## Si at the symmetric Σ9 (114)[1$\bar{1}$0] tilt GB in Mo (bcc), substituting for Mo, 1.19 solute atoms per nm²
PBEsol + Landauer transport results
remark: the same calculation in r2SCAN missed its lab check on pure metals' clean boundaries
segregation-induced change in GB specific resistance: -0.028 fΩ m²
areal resistance: 0.813 fΩ m²
average probability of electron reflection: 50.8 %
Landauer–Büttiker conductance per unit area: 0.6249 ×10¹⁵ S/m²